Simulation summary

When an In atom (bonded to 4 O; to 5 O without the defect; 2.06 Å from the defect) at an O vacancy (charge 0; the missing O was bonded to 1 In, 1 Ga and 1 Zn; nearest metals Ga at 1.5 Å, Zn at 1.7 Å, In at 2.1 Å, Ga at 2.8 Å and Ga at 3.3 Å) in a-InGaZnO₄ at a low density of 5.53 g/cm³ is calculated with HSE06 on r2SCAN geometries (remark: such values missed their lab check, which had only other elements; a learned potential made the glass), the C_Q (e²qQ/h) of ¹¹⁵In is 174 MHz.